Calculations on monoclinic Pt$_{3}$Ni$_{4}$Fe (C2/m) with r²SCAN yield a volume of 12.9 Å³ per atom.
With r²SCAN, we obtain for trigonal GaIn$_{2}$Ag$_{4}$ (P3m1) an absorption cross section per unit volume of a small sphere in water from 400 to 700 nm of 10 μm²/μm³ and an absorption cross section per unit volume of a small sphere in water from 700 to 1350 nm of 2.1 μm²/μm³.
Calculations on tetragonal AlZnTi$_{2}$ (P4/mmm) with r²SCAN (remark: metallic, and in good metals electrons carry most of the heat) yield an electron thermal conductivity k$_{e}$ at room temperature (WF law) of 27 W m-1 K-1, a B/G ratio of 1.52, a longitudinal elastic wave velocity (v$_{l}$) of 6.57 km/s, a shear sound velocity of 3.89 km/s, an average sound velocity of 4.31 km/s, a T$_{D}$ of 511 K and a minimum lattice contribution to the thermal conductivity of 1.3 W m-1 K-1.
Calculations on WMo2Br12 (No. 162) with r2SCAN+U+rVV10 shifted to the HSE06 gap yield a calculated absorption onset energy minus bandgap of 0.03 eV, a threshold energy for direct absorption of 10 per micrometer of 1.55 eV, an α$_{direct}$ at λ = 589 nm of 23 per μm and a η$_{max}$ of an ideal 0.5 μm thick solar cell (direct transitions only) of 32.0 %.
With r²SCAN, we obtain for Sc3PdPt2 (P4/mmm) a CIELAB lightness of 76, a CIELAB a* (+ red, − green) of -6, a yellowness (b*) of 40 and a chroma C* of 40.
Calculations on orthorhombic Li$_{3}$AtCl$_{2}$ (Imm2) with r²SCAN yield a ΔE$_{f}$ of -1.74 eV per atom.
With r²SCAN, we obtain for rhombohedral Pd$_{6}$Ca$_{2}$Si (R-3m) a volume of 17.5 Å³ per atom.
With r2SCAN shifted to the HSE06 gap, we obtain for tetragonal AlKF$_{4}$ (P4/mmm) a RI (long-wavelength limit) of 1.37, an ε$_{∞}$ of 1.88, a real part of the complex refractive index at 589 nm of 1.38, an optical anisotropy Δn in the long-wavelength limit of 0.008, a 589 nm birefringence of 0.008 and an Abbe number V$_{d}$ of 130.
Calculations on cubic SnCu$_{6}$Y$_{12}$ (Im-3) with r²SCAN (remark: metallic, and in good metals electrons carry most of the heat) yield a B/G ratio of 2.06, a longitudinal elastic wave velocity (v$_{l}$) of 4.18 km/s, a shear sound velocity of 2.27 km/s, an average sound velocity of 2.53 km/s, a T$_{D}$ of 257 K and a minimum lattice contribution to the thermal conductivity of 0.56 W m-1 K-1.
Calculations on tetragonal Ga$_{9}$PdSc$_{2}$ (P4/mmm) with r²SCAN yield a palladium electric field gradient (V$_{zz}$) of 0.89 ×10²¹ V/m², an EFG asymmetry (Pd) of 0.00, a modulus of the palladium nuclear quadrupole coupling e²Qq/h of 14.2 MHz and a Pd NQR frequency ν$_{NQR}$ (highest line) of 4.25 MHz.
Calculations on monoclinic NbTa$_{2}$U$_{3}$C$_{6}$ (C2/m) with r²SCAN yield a nearest-neighbour Ta–C distance of 2.25 Å, a nearest-neighbour Nb–C distance of 2.27 Å and a nearest-neighbour U–C distance of 2.44 Å.
With r2SCAN+rVV10, we obtain for monoclinic C$_{12}$H$_{32}$CaO$_{19}$ (C2) a ΔE$_{f}$ of -0.85 eV per atom.